Simulation summary

Calculations on polar orthorhombic (Pca21) HfO2 with Er on 6.25% of the cation sites and compensating vacancies on 1.56% of the O sites ((111) film at -2% biaxial strain, one quasi-random Hf30Er2O63 cell, uniform polarization reversal with oxygen crossing the cation planes, through Pbcm) with r2SCAN+rVV10 (remark: this method missed its lab check; real films switch at far lower fields) yield an intrinsic coercive field from the path's steepest slope (forward) of 17.2 MV/cm and an intrinsic coercive field from the path's steepest slope (backward) of 16.2 MV/cm.